PBEsol (partly with r²SCAN force constants) + T-matrix and Boltzmann transport gives Ir on Si's site in 4H-SiC (P63mc) (4H polytype, hexagonal (h) Si site, charge +1, no free-carrier scattering, 1e20 defects/cm³, averaged over directions) (remark: the same calculation in r2SCAN missed its lab check on dopants that give free carriers; from a small supercell, whose images affect the defect strongly; the force constants are rough) a lattice thermal conductivity κ_L at 300 K in the mass-only approximation for defect scattering of 131 W/m-K.